Simulation summary

| Crystal | Symmetry | Case | Method | Remark | Formation enthalpy [eV] |
|---|---|---|---|---|---|
| Ca4AuGa3 | Pmm2, No. 25 | neutral Ca-site vacancy (V_Ca) (next to 4 Au and 3 Ga), supercell size: 32 atoms, reference: pure elements | r2SCAN+rVV10+SOC | doubtful: it includes the strain energy of another functional's geometry | 2.07 |
| RhPd2Cu5 | I4/mmm, No. 139 | neutral antisite Rh on the Pd sublattice (Rh_Pd), supercell size: 32 atoms, reference: pure elements | HSE06 | doubtful: it includes the strain energy of another functional's geometry | 0.83 |